When the reaction Si-H* + AlMe2(OiPr) → Si-AlMe(OiPr)* + CH4 (ligand exchange on a hydrogen-ended surface) on H/Si(111) at a coverage of one H on each first-layer Si (1.15 nm² cell) is calculated with r2SCAN+rVV10 (remark: its k-points omit Γ, so the gap may be too wide), the pre-reaction HOMO level of the slab relative to E_vac is -5.05 eV, the vacuum-referenced LUMO level of the slab prior to the reaction is -3.62 eV and the top of the slab's occupied states referenced to vacuum after the step once any gaseous product has left is -4.57 eV. When the reaction O-SiH(NMe2)2* + NH2 → O-SiH(NMe2)(NMeCH2)* + NH3 (hydrogen abstraction by a radical; following O-H* + SiH(NMe2)3 → O-SiH(NMe2)2* + HNMe2; the grafted Si is bonded to one O of the surface) on (101) face of α-cristobalite (SiO₂) bearing 4.9 single silanols (≡Si–OH) per square nanometre (1.63 nm² cell) is calculated with r2SCAN+rVV10, the top of the slab's occupied states referenced to vacuum after the step once any gaseous product has left is -3.66 eV, the vacuum-referenced LUMO level of the slab after the step and desorption of any gaseous product is -1.32 eV and the net change over the step in the simulation cell's out-of-plane dipole (positive outwards, initial surface to final surface, any gas-phase product removed) is -0.21 e Å.